{"formula": "BiSbTe3", "case": "sheet, +3.2% biaxial strain in its plane", "xc": "PBEsol", "ionisation energy [eV]": 5.3}
{"formula": "WSSe", "case": "ultrathin sheet", "xc": "PBEsol", "ionisation energy [eV]": 5.4}
{"formula": "HfSeO", "case": "ultrathin sheet, +2% equibiaxial in-plane strain", "xc": "PBEsol", "remark": "doubtful", "ionisation energy [eV]": 3.7}
{"formula": "HgGeCl6", "case": "ultrathin sheet", "xc": "PBE+SOC", "ionisation energy [eV]": 7.2}
{"formula": "gallium selenide", "case": "ultrathin sheet, +1.5% equibiaxial in-plane strain", "xc": "SCAN", "ionisation energy [eV]": 6.0}
{"formula": "Pb2SSe", "case": "ultrathin sheet, +0.75% equibiaxial in-plane strain", "xc": "WC", "remark": "doubtful", "ionisation energy [eV]": 4.5}
{"formula": "CdCl2", "case": "sheet", "xc": "LDA", "ionisation energy [eV]": 8.1}
{"formula": "WMoSe3Te", "case": "ultrathin sheet", "xc": "HSE06@PBE", "remark": "doubtful", "ionisation energy [eV]": 5.4}
{"formula": "Zn2PBr", "case": "sheet, +0.75% uniaxial strain along a shortest lattice vector", "xc": "PBEsol+D3", "remark": "doubtful", "ionisation energy [eV]": 4.4}
{"formula": "molybdenum diselenide", "case": "ultrathin sheet", "xc": "r2SCAN", "ionisation energy [eV]": 5.5}
{"formula": "arsenic triselenide", "case": "ultrathin sheet, +2.4% equibiaxial in-plane strain", "xc": "PBE+D3", "ionisation energy [eV]": 5.5}
{"formula": "MoTe2", "case": "sheet, -0.5% biaxial strain in its plane", "xc": "MS2", "ionisation energy [eV]": 5.0}
{"formula": "Ta2PdS6", "case": "ultrathin sheet, +3.2% equibiaxial in-plane strain", "xc": "PBE", "ionisation energy [eV]": 5.7}
{"formula": "Sn2SSe", "case": "ultrathin sheet", "xc": "PBE", "ionisation energy [eV]": 4.2}
{"formula": "Sc2SeTe2", "case": "sheet", "xc": "r2SCAN", "ionisation energy [eV]": 5.7}
{"formula": "Hf2TeSeS2", "case": "ultrathin sheet, +1.5% equibiaxial in-plane strain", "xc": "rSCAN", "ionisation energy [eV]": 6.0}
{"formula": "LiBiBr4", "case": "ultrathin sheet, -0.5% equibiaxial in-plane strain", "xc": "PBE", "ionisation energy [eV]": 7.0}
{"formula": "B2PN", "case": "sheet, -1.6% uniaxial strain along a shortest lattice vector", "xc": "HSE06", "ionisation energy [eV]": 5.2}
{"formula": "PbSeO3", "case": "sheet", "xc": "r²SCAN+SOC", "ionisation energy [eV]": 6.2}
{"formula": "Sn2SO", "case": "ultrathin sheet, +2% equibiaxial in-plane strain", "xc": "SCAN", "remark": "doubtful", "ionisation energy [eV]": 5.4}
{"formula": "SbNbC2", "case": "ultrathin sheet, at the lattice parameters of SbVC2", "xc": "rev-vdW-DF2", "remark": "doubtful", "ionisation energy [eV]": 6.3}
{"formula": "hafnium disulfide", "case": "ultrathin sheet", "xc": "PBE", "ionisation energy [eV]": 6.4}
{"formula": "tungsten disulfide", "case": "ultrathin sheet", "xc": "rSCAN", "ionisation energy [eV]": 6.0}
{"formula": "Bi2InSbSe6", "case": "ultrathin sheet", "xc": "HSE06@PBE", "remark": "doubtful", "ionisation energy [eV]": 5.8}